DFT results

LiLa3Y3Al3Se14 in P1 was studied in evGW0 from r2SCAN, where its smallest direct gap from eigenvalue self-consistent GW0 equals 4.01 eV.
Within r2SCAN+rVV10, AuGa in Pnma is found to have a shear modulus of elasticity of 30 GPa and an E of 81 GPa.
Within a learned potential, BeSiSe$_{3}$ in #9 (pair: Be Si) is found to have a ML-potential energy change for the most favourable interchange of two atoms (ML-relaxed cells, not DFT-relaxed) of 0.81 eV and a ΔE of the lowest-energy other atomic arrangement vs. the reference crystal by machine-learning force field (minimal cells, or any cell if clearly more stable than the reference, MLFF-relaxed and not DFT-relaxed) of -1 meV atom⁻¹.
Sr$_{2}$PbTiO$_{6}$ in #14 was studied in r²SCAN, where its crystal density equals 6.59 g/cc, its decomposition energy (negative if stable) equals 37 meV atom⁻¹ and its E$_{coh}$ equals 5.47 eV atom⁻¹.
The (10-1) surface of Rb$_{2}$HgZn$_{2}$GeTe$_{6}$ in #15 was studied in r2SCAN+rVV10 (remark: perhaps lowered by a distortion), where its surface energy equals 0.3 J m-2.
BiRhTe in #198 (temperature: 600, bands: hse06, doping: 19) was studied in Boltzmann transport at a constant relaxation time (r2SCAN's bands fitted to HSE06's, without spin-orbit coupling), where its p-type Seebeck coefficient S (10¹⁹ cm⁻³, 600 K, CRTA) equals 374 μV K⁻¹, its conductivity effective mass m*$_{c}$ for 10¹⁹ cm⁻³ p-type doping at 600 K equals 0.30 m₀, its N$_{v}$*K* (p-type, 10¹⁹ cm⁻³, 600 K) equals 12.1, its peak thermoelectric power factor (PF) for holes at 600 K with a constant relaxation time of 10 fs equals 79.9 μW/(cm K²), its maximum p-type power factor along the best axis at 600 K (τ = 10 fs) equals 79.9 μW/(cm K²) and its ratio of the maximum p-type power factor along the best axis to the worst-axis power factor at the same carrier concentration and 600 K equals 1.0.
ScNb$_{4}$C$_{4}$N in #156 was studied in anisotropic Eliashberg theory in r2SCAN, where its r2SCAN superconducting critical temperature from the anisotropic Eliashberg equations with any spin–orbit coupling (SOC) correction applied equals 17.2 K.
Ni$_{3}$Ga$_{4}$ in #230 was studied in r²SCAN, where its enthalpy of formation equals -0.4 eV atom⁻¹.
Within r²SCAN, PtHfO$_{4}$ in #62 is found to have a crystal density of 8.93 g/cc, a decomposition energy (negative if stable) of 140 meV atom⁻¹ and an E$_{coh}$ of 5.97 eV atom⁻¹.
Hf$_{6}$Al$_{7}$ in #166 was studied in r²SCAN, where its crystal density equals 8.89 g/cc, its decomposition energy (negative if stable) equals -12 meV atom⁻¹, its E$_{coh}$ equals 5.40 eV atom⁻¹ and its D(E$_{F}$) equals 0.39 per eV per atom.
MgAlB$_{4}$ in #191 was studied in r²SCAN, where its r2SCAN electron-phonon resistivity at 300 K in the lowest-resistivity direction equals 3.29 μΩ cm, its r2SCAN electrical resistivity anisotropy ratio (max/min) equals 1.59, its electrical resistivity due to phonon scattering at 77 K, calculated with Ziman's formula and the r2SCAN functional equals 0.09 μΩ cm, its r2SCAN relative temperature coefficient of the electron-phonon resistivity, d(ln ρ)/dT, at 300 K equals 0.637 % per K, its Drude momentum relaxation time at T = 300 K calculated with r²SCAN equals 33.1 fs and its plasma energy ħω_p (r2SCAN) equals 6.28 eV.
Within r2SCAN's bands fitted to HSE06's (with spin-orbit coupling), PbSn$_{3}$Se$_{4}$ in #11 (temperature: 900, bands: hse06, doping: 19) is found to have a signed HSE06+SOC energy gap of the underlying bands (negative = overlap) of 1.01 eV.
Nb$_{4}$SeS$_{3}$ in #187 was studied in GGA-PBEsol, where its B$_{0}$ equals 184 GPa.
Within r²SCAN, KAg$_{2}$SbS$_{4}$ in #121 is found to have a computed band gap E$_{g}$ of 0.8 eV.
stalderite (TlCuZn$_{2}$As$_{2}$S$_{6}$) was studied in r²SCAN, where its B$_{0}$ equals 40 GPa.
Within r2SCAN+rVV10, irarsite (IrAsS) in #198 is found to have a mean atomic volume of 16 Å³ per atom.
TaV$_{2}$PO$_{10}$ in #85 (temperature: 300) was studied in Boltzmann equation in PET-MAD, on a structure that the potential relaxed and DFT didn't, where its coherence fraction κ$_{C}$/κ$_{L}$ at 300 K (MLIP, BTE) equals 9.69 %, its four-phonon scattering fraction for heat-carrying phonons at 300 K (BTE, MLIP) equals 9.7 %, its phonon mean free path at 50% cumulative lattice thermal conductivity at 300 K (BTE, machine-learning potential) equals 21.3 nm, its MLIP lattice thermal conductivity in the a direction at 300 K from the phonon BTE equals 6.29 W/m·K, its BTE-calculated LTC along the b axis at 300 K using a machine-learning force field (MLFF) equals 6.29 W/m·K and its κ$_{L}$ along c at 300 K (MLIP-BTE) equals 1.99 W/m·K.
MgPt$_{2}$Al$_{4}$ in #166 was studied in GGA-PBEsol, where its crystal density equals 7.78 g/cc and its D(E$_{F}$) equals 0.26 per eV per atom.
Within HSE, Lu$_{2}$W$_{3}$O$_{12}$ (lutetium tungstate) in #167 is found to have a computed minimum vertical gap between the valence and conduction bands of 6.26 eV.
Within r²SCAN, TbMoN3 in I41 is found to have a B$_{0}$ of 155 GPa.
Within phonons alone in r2SCAN, at 300 K, Ti$_{2}$CBr$_{2}$ in #164 (spin-orbit: if heavy) is found to have a phonon-limited electrical resistivity at 300 K (r2SCAN, including any spin-orbit correction) of 42.35 μΩ cm and an electron MFP at 300 K of 12.2 nm.
Within r²SCAN, LaNiSb in #216 is found to have a mean atomic volume of 24 Å³ per atom.
LiPtAl2 in Fm-3m was studied in r²SCAN, where its shear modulus of elasticity equals 70 GPa and its E equals 180 GPa.
LuCuZn2Te4 in R3m, no. 160 was studied in r2SCAN+rVV10, where its enthalpy of formation equals -0.7 eV atom⁻¹.